Within TASK on r2SCAN geometries, the IDB* inversion domain boundary on (10-10) in aluminum nitride in P63mc (repeated every 30 Å) (remark: not checked against measurements) is found to have a computed decrease in band gap of 0.085 eV, a valence band edge shift with respect to the perfect crystal of 0.075 eV and a conduction band minimum relative to that of the pristine bulk of -0.010 eV.
Within HSE06 on r2SCAN geometries, the prismatic stacking fault (PSF) on the (11-20) plane of indium arsenide in P63mc (with a shift of 1/2[1-101], repeated every 30 Å) (remark: not checked against measurements; the cell has little or no gap; a shift away from the gap comes only from the repetition) is found to have a computed decrease in band gap of 0.023 eV, a valence band edge shift with respect to the perfect crystal of 0.041 eV and a conduction band minimum relative to that of the pristine bulk of 0.018 eV.
Within HSE06 on r2SCAN geometries, the hexagonal stacking inclusion, four layers thick, on (111) in gallium phosphide in F-43m (both faces together, repeated every 50 Å) (remark: not checked against measurements; a shift away from the gap comes only from the repetition) is found to have a computed decrease in band gap of 0.043 eV, a valence band edge shift with respect to the perfect crystal of 0.051 eV and a conduction band minimum relative to that of the pristine bulk of 0.008 eV.
Within TASK on r2SCAN geometries, the (111) CTB in carbon in Fd-3m (under 2% tensile biaxial strain in the plane, repeated every 35 Å) (remark: not checked against measurements; a shift away from the gap comes only from the repetition) is found to have a computed decrease in band gap of -0.028 eV, a valence band edge shift with respect to the perfect crystal of 0.016 eV and a conduction band minimum relative to that of the pristine bulk of 0.044 eV.
The IDB* inversion domain boundary on (10-10) in beryllium oxide in P63mc (under 3% compressive strain along the plane's normal, counting the work against that constant stress, repeated every 30 Å) was studied in TASK on r2SCAN geometries (remark: not checked against measurements; a shift away from the gap comes only from the repetition), where its computed decrease in band gap equals -0.009 eV, its valence band edge shift with respect to the perfect crystal equals -0.008 eV and its conduction band minimum relative to that of the pristine bulk equals 0.001 eV.
Within HSE06 on r2SCAN geometries, the embedded four-layer slab with cubic stacking on (0001) in silicon in P63/mmc (both faces together, repeated every 57 Å) (remark: not checked against measurements; a shift away from the gap comes only from the repetition) is found to have a computed decrease in band gap of -0.025 eV, a valence band edge shift with respect to the perfect crystal of -0.022 eV and a conduction band minimum relative to that of the pristine bulk of 0.003 eV.
The embedded four-layer slab with cubic stacking on (0001) in silicon carbide in P63mc (both faces together, repeated every 55 Å) was studied in TASK on r2SCAN geometries (remark: not checked against measurements), where its computed decrease in band gap equals 0.888 eV, its valence band edge shift with respect to the perfect crystal equals 0.126 eV and its conduction band minimum relative to that of the pristine bulk equals -0.761 eV.
Within DFT-r2SCAN, the intrinsic-type stacking fault on the (111) plane of aluminum antimonide in F-43m (under 3% tensile strain along the plane's normal, counting the work against that constant stress, repeated every 51 Å) (remark: not checked against measurements) is found to have a computed decrease in band gap of 0.026 eV, a valence band edge shift with respect to the perfect crystal of 0.021 eV and a conduction band minimum relative to that of the pristine bulk of -0.005 eV.
Within TASK on r2SCAN geometries, the I2 stacking fault on (0001) in ZnO in P63mc (under 2% compressive biaxial strain in the plane, repeated every 48 Å) (remark: not checked against measurements) is found to have a computed decrease in band gap of 0.041 eV, a valence band edge shift with respect to the perfect crystal of 0.019 eV and a conduction band minimum relative to that of the pristine bulk of -0.022 eV.
Within HSE06 on r2SCAN geometries, the intrinsic stacking fault on (111) in AlP in F-43m (repeated every 44 Å) (remark: a shift away from the gap comes only from the repetition) is found to have a computed decrease in band gap of -0.012 eV, a valence band edge shift with respect to the perfect crystal of 0.028 eV and a conduction band minimum relative to that of the pristine bulk of 0.040 eV.
Within DFT-r2SCAN, the coherent twin boundary on (111) in AlAs in F-43m (a rotation twin, under 3% compressive strain along the plane's normal, counting the work against that constant stress, repeated every 35 Å) (remark: not checked against measurements; a shift away from the gap comes only from the repetition) is found to have a computed decrease in band gap of -0.048 eV, a valence band edge shift with respect to the perfect crystal of -0.001 eV and a conduction band minimum relative to that of the pristine bulk of 0.047 eV.
The twin lamella three spacings thick on (111) in BAs in F-43m (both faces together, repeated every 50 Å) was studied in TASK on r2SCAN geometries (remark: not checked against measurements; a shift away from the gap comes only from the repetition), where its computed decrease in band gap equals -0.008 eV, its valence band edge shift with respect to the perfect crystal equals 0.036 eV and its conduction band minimum relative to that of the pristine bulk equals 0.044 eV.